Calculated properties

According to transition-state theory on rev-vdW-DF2//r2SCAN+rVV10, the etch step (*O)2Si(OH)2 + HF(g) → (*O)2SiF(OH) + H2O(g) (HF replacing OH) on amorphous SiO2 with 4.1 OH per nm² (at a site where one Si atom starts bonded to O at 1.60, O at 1.63, O at 1.64, O at 1.64 Å, 1.45 nm² cell) (remark: r2SCAN+rVV10 missed its lab check on barriers; one patch of a glass that a learned potential made; one site of one small amorphous model; the surface is metastable, as it has a lower form) has a log10 of the rate constant of crossing the barrier in s⁻¹ (from the adsorbed state, 25 °C) of -3.8, a log10 of the rate constant of crossing the barrier in s⁻¹ (from the adsorbed state, 250 °C) of 3.0 and a log10 of the rate constant of crossing the barrier in s⁻¹ (from the adsorbed state, 600 °C) of 6.6.